formula & space group & case & functional & surface formation energy [J m-2] \\
\hline
VAg$_{6}$F$_{12}$ (0001) & R$\bar{3}$, no. 148 & top layer 3 F, then 3 F and 3 Ag & DFT (r2SCAN) & 0.20 \\